First-principles data

Compound, System, Theory, Remark, Energy released per atom when isolated adatoms aggregate into the cluster (positive if exothermic) [eV], E_(N−1) + E1 − EN (adsorbed clusters and isolated adatom) [eV], Energy per atom relative to the bulk metal [eV], Cluster binding energy per atom with respect to atoms in vacuum (> 0 if bound) [eV], ΔE of fission into supported clusters of size 3 and 2 [eV]
a 5-atom Ta cluster on Rh(111), "lowest form found, unreacted with the surface", PBEsol, the same calculation in r2SCAN+rVV10 missed its lab check, -0.22, -0.06, 0.45, 8.48, 0.15